When a free-standing (011) film of 4 cation layers cut from polar orthorhombic (Pca21) Hf0.5Zr0.5O2 (polar axis c, Hf and Zr in alternate planes, bare) is calculated with LDA on r²SCAN+rVV10 geometries (remark: not checked against measurements; includes the effect of the field from its faces' net charge; it may have no barrier to the lower form; only metastable), the surface excess energy per unit area relative to the parent crystal, averaged over both sides is 1.920 J/m^2 and the relative energy ΔE referenced to monoclinic P21/c bulk is 1166.2 meV per cation. When a free-standing (011) film of 8 cation layers cut from polar orthorhombic (Pca21) ZrO2 (polar axis c, with 3 HF taken up on each face per 38 Å² cell) is calculated with LDA on r²SCAN+rVV10 geometries (remark: not checked against measurements; includes the effect of the field from its faces' net charge), the slab energy in excess of the bulk crystal and free HF at 0 K, divided by the total area of both surfaces is -0.935 J/m^2 and the energy with respect to the bulk monoclinic (P21/c) phase and isolated HF at 0 K is -235.8 meV per cation. We ran PBEsol on r²SCAN+rVV10 geometries on a free-standing (011) slab of polar orthorhombic (Pca21) HfO₂ with 8 cation layers (bulk P ∥ c, 1×2 cell, 1 × [OH⁻(ads) on the +P face, H⁺(ads) on the −P face] per 74 Å² cell) (remark: not checked against measurements; includes the effect of the field from its faces' net charge) and found that its slab energy in excess of the bulk crystal and free H₂O at 0 K, divided by the total area of both surfaces is 1.429 J/m^2 and its energy with respect to the bulk monoclinic (P21/c) phase and isolated H₂O at 0 K is 474.2 meV per cation.